First-principles data

ωB97X-D3(BJ) run on gaseous AuCl(C2H4)⁺, doublet, cation of: chloro(ethylene)gold finished: zero-point energy = 1.504 eV, lowest harmonic wavenumber = 58 cm-1, highest harmonic wavenumber = 3260 cm-1
r2SCAN+rVV10 run on hydroxylated (101) surface of α-cristobalite SiO₂ with 4.9 single silanol groups nm⁻², etch step (*CH2)(*O)2SiF + HF(g) → (*O)2SiF2 + *CH3 (HF breaking the Si-C back bond; CH2 in place of one of the site's O neighbours), 1.63 nm² cell finished: length of the new Si-F bond in the product = 1.57 Å, length of the new C-H bond in the product = 1.09 Å
rev-vdW-DF2 run on elementary step CH₂N* + * → HCN* + H* on θ-CuAl₂(001) with Al termination (remark: this method missed its lab check; the surface itself rearranges) finished: activation barrier from the adsorbed reactant = 1.29 eV
DFT-HSE06 run on AlN, C_Al center, charge -2, spin 1/2, about Cs symmetry, nucleus: Al with 4 N at 1.83 to 1.91 Å, 4.39 Å from the atom with the most spin (remark: this charge is never the stable one; the isotropic part lacks core polarization) finished: principal ²⁷Al hyperfine value (smallest in size) = 6.60 MHz, principal ²⁷Al hyperfine value (middle in size) = 6.78 MHz, principal ²⁷Al hyperfine value (largest in size) = 8.81 MHz
rev-vdW-DF2 run on Ti(HCl)(NH2)CpCl2 adsorbed on N/Ti-terminated TiN(100) (remark: some starts fell apart, so it may be short-lived) finished: net Bader charge on the adsorbate = -0.74 e, work function change on adsorption (one adsorbate per 1.34 nm²) = 0.01 eV, highest harmonic wavenumber of the adsorbate = 3402 cm-1
PBE0-D3(BJ)/SMD//B3LYP-D4 run on Si-H scission by HF (aq., Si(SiH₃)₃-H cluster for Si), 3 further explicit waters, etchant at 1 mol/L, direct path with no adduct (remark: this method missed its lab check; the change with temperature is unreliable) finished: log10 of the Eyring rate per bond in s⁻¹ (80 °C, 1 mol/L of etchant) = -4.3
DFT-r2SCAN run on non-crystalline In–Ga–Zn oxide with [In]:[Ga]:[Zn] = 1:2:1, Ga atom (bonded to 4 O; 3.86 Å from the defect) at interstitial H (charge -1; as a hydroxyl; nearest metals Ga at 2.4 Å, In at 2.5 Å, Ga at 3.0 Å, In at 3.3 Å and Ga at 3.3 Å) (remark: not checked against measurements; a learned potential made the glass; metals trap two of the electrons, and in HSE06 such forms are almost never as stable as charge +1; includes a lasting rearrangement of the glass; without the cell's charged background, about 0.2 eV higher per unit of positive charge; with the core hole its sign may differ) finished: initial-state Ga 1s binding-energy shift (relative to its element's mean in the defect-free film) = -0.11 eV, initial-state Ga 1s binding-energy shift (relative to the same atom without the defect) = 0.02 eV
PBEsol on r2SCAN geometries run on Ir atom inserted into amorphous W₅₀Si₂₀N₃₀, relaxed from the largest voids, mean over sites (remark: the same calculation in r2SCAN missed its lab check; a learned potential made the glass; single hops understate the barrier to diffusion) finished: barrier of the easiest single hop = 1.39 eV, solution energy at the easiest hop's saddle (against bulk Ir) = 1.54 eV
RPBE ΔSCF on r2SCAN+rVV10 geometries run on clean Mo(110) surface, Hf atom (bonded to 4 I, and to 4 Mo of the surface) of intact adsorbed HfI4, coverage 0.89 per nm² (remark: its lab check passed, but had no case like this; partly dissociated, with a bond stretched by over 18%; its calibration, in a metal, may not carry over; less sure for a transition metal in a compound) finished: core-level Hf 4f7/2 binding energy (from the Fermi level, calibrated to one measured line) = 15.04 eV
r2SCAN-D4/SMD//B3LYP-D4 with no outer waters run on aqueous conversion of [Cu(C2F3O2)(H2O)5]⁺ (octahedral, doublet, ligand bound by 1 carboxyl O) to [Cu(C2F3O2)(H2O)4]⁺ (square pyramidal, doublet, ligand bound by 1 carboxyl O), balanced by liquid water; ligand, in any protonation state: trifluoroacetate (remark: not checked against measurements) finished: standard Gibbs energy change at 25 °C = 0.8 kJ/mol
PBEsol ΔSCF on r2SCAN+rVV10 geometries run on clean Cu(111) surface, C atom (bonded to 3 H and Ga) of intact adsorbed GaMe, coverage 1.14 per nm² (remark: its lab check passed, but had no case like this; the hole is probably overscreened in this small cell) finished: core-level C 1s binding energy (from the Fermi level, calibrated to one measured line) = 283.94 eV
DFT-PBEsol run on SrTiO₃ in its perovskite form, (001) film at 0% biaxial strain, space group Cc, pseudocubic axes a ≤ b (remark: the same calculation in PBEsol on the r2SCAN+rVV10 structure missed its lab check; its symmetry isn't settled) finished: optical permittivity along a = 6.11, optical permittivity along b = 6.11, optical permittivity along c = 6.12
HSE06 on r2SCAN geometries run on non-crystalline In-Zn oxide of metal composition In:Zn = 1:1, Zn atom (bonded to 4 O; 2.99 Å from the defect) at an O vacancy (charge +2; the missing O was bonded to 2 In and 2 Zn; nearest metals Zn at 2.1 Å, In at 2.3 Å, In at 2.5 Å, Zn at 3.0 Å and Zn at 3.1 Å) (remark: such values missed their lab check; a learned potential made the glass) finished: quadrupole coupling C_Q of ⁶⁷Zn = -13.4 MHz
B2GP-PLYP-D3(BJ)//ωB97X-D3(BJ) run on Cl atom loss from gaseous BCl₂(NSi₂H₆) to form BCl(NSi₂H₆) (remark: not checked against measurements) finished: bond dissociation energy at 0 K = 5.05 eV
DFT-r2SCAN run on ZrO₂ in the monoclinic P21/c phase, La substituting on 3.12% of cation sites and Cl on 1.56% of anion sites, stress-free, one quasi-random Zr31LaO63Cl cell (remark: not checked against measurements) finished: calculated band gap (counting any defect levels) = 4.13 eV
r2SCAN + Boltzmann transport run on Si-terminated fluorite CoSi2(111) with a flat, clean surface, cut with its top layer 0.77 Å above the next (Co) layer, primitive surface cell (remark: this method missed its lab check on pure metals) finished: diffuseness 1 - p of electron scattering (share of drift momentum lost, 0 if specular) = 0.310, added resistivity times thickness per surface of a thick film = 5.85 μΩ cm nm, diffuseness 1 - p of electron scattering (share of drift momentum lost, 0 if specular) (before relaxation) = 0.314, added resistivity times thickness per surface of a thick film (if it were fully diffuse) = 18.88 μΩ cm nm
DFT-r2SCAN run on amorphous In-Ga-Zn oxide (In:Ga:Zn = 4:1:1), O atom (bonded to 1 In, 2 Ga and 1 Zn; 2.73 Å from the defect) at an O vacancy (charge +2; the missing O was bonded to 2 In and 2 Zn; nearest metals In at 2.0 Å, Zn at 2.4 Å, In at 2.7 Å, Zn at 2.8 Å and In at 3.4 Å) (remark: such values missed their lab check; a learned potential made the glass; includes a lasting rearrangement of the glass) finished: quadrupole coupling C_Q of ¹⁷O = 1.96 MHz, field-gradient asymmetry η = 0.46
DFT-HSE06 run on wurtzite GaN (P63mc), Fe migration by the vacancy mechanism, path: the lowest for long-range travel within one plane, on Ga's site, paired with a vacancy of Ga, charge -3 (remark: a rival form or path lies close; the supercell may bias an open shell's anisotropy; not checked against measurements) finished: lowest principal value of the saddle's elastic dipole less the ground state's orientation average (positive if it expands the crystal) = -12.6 eV, middle principal value of the saddle's elastic dipole less the ground state's orientation average (positive if it expands the crystal) = -2.2 eV, highest principal value of the saddle's elastic dipole less the ground state's orientation average (positive if it expands the crystal) = 3.7 eV
DFT-HSE06 run on polar Pca2₁ ZrO₂ with cation-site fractions of 12.5% Y and 12.5% Ta, stress-free, one quasi-random Zr24Y4Ta4O64 cell (remark: not checked against measurements) finished: Hill bulk modulus = 180 GPa, Hill shear modulus = 99 GPa
RPBE//rev-vdW-DF2 run on the reaction SiFCH3* → CH3* + SiF* on Si-terminated C49-TiSi2(021) (axes a < c < b) finished: activation barrier from the adsorbed reactant = 1.31 eV
r2SCAN+SOC run on D0c Pt₃Al, r2SCAN structure (remark: the lattice has imaginary phonons at 295 K in one or more functionals) finished: product ρλ of resistivity and mean free path (constant mean free path, along a) = 12.5 ×10⁻¹⁶ Ω m², product ρλ of resistivity and mean free path (constant mean free path, along c) = 16.0 ×10⁻¹⁶ Ω m², product ρλ of resistivity and mean free path (constant mean free path, from the conductivity's mean over directions) = 13.5 ×10⁻¹⁶ Ω m²
detailed balance with unit sticking on r2SCAN+rVV10//rev-vdW-DF2 run on ScI3 adsorbed on Al/Sc-terminated Al3Sc(111) (remark: the same calculation in rev-vdW-DF2 missed its lab check on binding energies) finished: log10 of the desorption rate constant in s⁻¹ (200 °C) = -20.9, log10 of the desorption rate constant in s⁻¹ (300 °C) = -14.2, log10 of the desorption rate constant in s⁻¹ (400 °C) = -9.6
HSE06 on r2SCAN geometries run on non-crystalline In–Ga–Zn oxide with [In]:[Ga]:[Zn] = 2:1:2, O atom (bonded to 1 In, 1 Ga and 1 Zn; 2.37 Å from the defect) at an O vacancy holding two H (charge 0; as two H on metals; the missing O was bonded to 1 In, 1 Ga and 2 Zn; nearest metals Zn at 2.0 Å, Zn at 2.0 Å, Ga at 2.5 Å, In at 2.8 Å and Zn at 3.1 Å) (remark: such values missed their lab check; a learned potential made the glass; includes a lasting rearrangement of the glass) finished: quadrupole coupling C_Q of ¹⁷O = 5.67 MHz
harmonic transition-state theory on RPBE//rev-vdW-DF2 run on HCOOH* → COOH* + H* on Ru(0001) precovered with 11.8 O/nm², 1.02 nm² cell (remark: the reactant is unbound in this method, so this means little) finished: log10 of the forward rate constant in s⁻¹ (200 °C) = -2.1, log10 of the forward rate constant in s⁻¹ (300 °C) = 0.3, log10 of the forward rate constant in s⁻¹ (400 °C) = 2.0